DFT results

Crystal	Symmetry	Functional	Remark	Reciprocal of the direction-averaged inverse hole effective mass [m_0]
rhombohedral KSbTe2	R-3m, No. 166	MVS	doubtful	0.972